DFT results

## rhombohedral Bi₂Te₃ (R-3m, no. 166)
DFT (LDA) results
heat of formation: -0.2 eV atom⁻¹
expt.: formation enthalpy = -77.4 kJ/mol (298 K)

## CsCl-type SiRu (Pm-3m), (110) surface, 6.2 Å film
DFT (PBE) results
average DOS within approximately ±0.2 eV of the Fermi level: 0.523 states/eV per atom

## CuPt-ordered InGaAs2 (R3m), neutral In-on-Ga antisite, 28-atom cell, from the pure elements
DFT (PBEsol) results
energy of formation: 0.1 eV

## TiVGe2 (Pmm2)
TPSS results
average DOS within approximately ±0.4 eV of the Fermi level: 0.686 states/eV per atom

## monoclinic Sb₄SeS₂Te₃ (Cm, no. 8)
SevenNet-l3i5 (machine-learned potential) results
GH: 7.37 GPa
polycrystalline Young's modulus (Hill): 18.09 GPa
highest phonon frequency at q = 0 for the cell used in the calculation: 244.2 cm-1
energy relative to the composition-weighted average of Sb₄Se₃Te₃ and Sb₄S₃Te₃ in their P-1 forms: -1.307 meV atom⁻¹

## orthorhombic HfPtSi₂ (Pmn2₁, no. 31), (010) face, slab thickness = 17.1 Å
PET-OMat-S (machine-learned potential) results
γ_surf: 1.6 J/m^2

## rhombohedral ScGeBiTe₄ (R3m, no. 160), 2D form, 1L nanosheet
DFT (LDA) results
hole eff. mass (directional harmonic avg.): 0.364 m₀

## orthorhombic MnSiN₂ (Pna2₁, no. 33), Ga on the Si site (Ga(Si)), 1 out of 8
DFT (PBEsol) results
ΔE_sub: 2.4 eV